DFT results

## alpha-bismuth iron oxide, neutral F interstitial, 30-atom cell
PBEsol results
net spin magnetic moment per cell: 0.998 μ_B
largest single-site spin moment (m_max): 3.663 μ_B

## lithium zinc oxide (Li6ZnO4) [#137], neutral H interstitial, 44-atom cell
PBE+D3(BJ) results
net spin magnetic moment per cell: 1 μ_B
largest single-site spin moment (m_max): 0.158 μ_B

## manganese monosulfide [#36], As replacing S, 1 in 16
optB88-vdW results
net spin magnetic moment per cell: 1 μ_B
largest single-site spin moment (m_max): 4.082 μ_B

## Li2TaNbO6 [R3], neutral Ta vacancy, 40-atom cell
PW91 results
net spin magnetic moment per cell: 5 μ_B
largest single-site spin moment (m_max): 0.599 μ_B

## gallium aluminum nitride (GaAl2N3) [#36], neutral Al vacancy (site 1 of 2), 48-atom cell
PBE results
net spin magnetic moment per cell: 3.001 μ_B
largest single-site spin moment (m_max): 0.430 μ_B

## W2S3Se [P3m1], Ta substituting for W (next to 3 S and 3 Se), 1 in 8
PBE+D3(BJ) results
remark: doubtful
net spin magnetic moment per cell: 0.142 μ_B
largest single-site spin moment (m_max): 0.022 μ_B

## GeSi3O8 [#12], N replacing O (site 2 of 3), 12.5% N
MS2 results
net spin magnetic moment per cell: 1 μ_B
largest single-site spin moment (m_max): 0.309 μ_B

## NaLiAsPN4 [#82], neutral Li vacancy, 32-atom cell
AM05 results
remark: doubtful: the moment doesn't fit the electron count, so bands are partly filled on this k-mesh
net spin magnetic moment per cell: 0.896 μ_B
largest single-site spin moment (m_max): 0.083 μ_B

## rutile (titanium(IV) oxide), N replacing O, under -1.2% of biaxial strain in the (001) plane, 1 in 16
PBEsol+U results
net spin magnetic moment per cell: 1 μ_B
largest single-site spin moment (m_max): 0.526 μ_B

## willemite-II trisilicon tetranitride, Bi replacing Si, 1 in 12
PBEsol results
remark: doubtful: the moment doesn't fit the electron count, so bands are partly filled on this k-mesh
net spin magnetic moment per cell: 0.874 μ_B
largest single-site spin moment (m_max): 0.121 μ_B

## SnSiO4 [#65], neutral Sn vacancy, under +1% of biaxial strain in the (001) plane ({001} on the underlying tetragonal axes), 24-atom cell
RPBE results
remark: doubtful: the moment doesn't fit the electron count, so bands are partly filled on this k-mesh
net spin magnetic moment per cell: 1.589 μ_B
largest single-site spin moment (m_max): 0.256 μ_B

## tetragonal γ-lithium metaaluminate, neutral Al vacancy, 32-atom cell
PBE+D3(BJ) results
net spin magnetic moment per cell: 3 μ_B
largest single-site spin moment (m_max): 0.697 μ_B

## Mg2Zn2S3Se [#156], Sb replacing S (next to 1 Mg and 3 Zn), under +1.6% of biaxial strain in the (0001) plane (on the ordered crystal's own axes), 8.33% Sb
PBE results
remark: doubtful: the moment doesn't fit the electron count, so bands are partly filled on this k-mesh
net spin magnetic moment per cell: 0.556 μ_B
largest single-site spin moment (m_max): 0.123 μ_B

## manganese(II) aluminate [#141], Pb replacing Al, 1 in 8
PBE results
remark: doubtful
net spin magnetic moment per cell: 0.109 μ_B
largest single-site spin moment (m_max): 3.889 μ_B

## hafnium titanium oxide (HfTi3O8) [#65], N replacing O (site 2 of 3), 12.5% N
PBEsol results
net spin magnetic moment per cell: 1 μ_B

## Hf9Si9C16P2 [#160], far pair
LDA results
remark: doubtful
net spin magnetic moment per cell: 0.111 μ_B
largest single-site spin moment (m_max): 0.009 μ_B

## scandium indium aluminum nitride (Sc3In2AlN6) [#156], neutral In vacancy (site 2 of 2), 36-atom cell
vdW-DF-cx results
net spin magnetic moment per cell: 3 μ_B
largest single-site spin moment (m_max): 0.812 μ_B

## tin silicide (SnSi7) [#215], neutral Sn vacancy, 64-atom cell
PBEsol results
remark: doubtful
net spin magnetic moment per cell: 0.497 μ_B
largest single-site spin moment (m_max): 0.030 μ_B

## SnGe3Si2N8 [#6], neutral N vacancy (site 1 of 8), 28-atom cell
PBE results
remark: doubtful
net spin magnetic moment per cell: 0.255 μ_B
largest single-site spin moment (m_max): 0.084 μ_B

## Ge3Si3N8 [#6], C replacing N (site 7 of 8), 1 in 16
PBE+D3 results
net spin magnetic moment per cell: 1 μ_B
largest single-site spin moment (m_max): 0.237 μ_B

## GeCS4 [#82], Sb replacing Ge, 1 in 5
WC results
net spin magnetic moment per cell: 1 μ_B
largest single-site spin moment (m_max): 0.109 μ_B

## Sn2S3Se [#156], As replacing S (site 3 of 3), 1 in 12
PBE+D3(BJ) results
remark: doubtful
net spin magnetic moment per cell: 0.108 μ_B
largest single-site spin moment (m_max): 0.020 μ_B

## HCaOCl [#186], P replacing O, 25% P
PBE results
remark: doubtful: the moment doesn't fit the electron count, so bands are partly filled on this k-mesh
net spin magnetic moment per cell: 0.750 μ_B
largest single-site spin moment (m_max): 0.316 μ_B

## AlB2P3 [#36], Hg replacing Al, 1 in 12
AM05 results
remark: doubtful
net spin magnetic moment per cell: 0.249 μ_B
largest single-site spin moment (m_max): 0.024 μ_B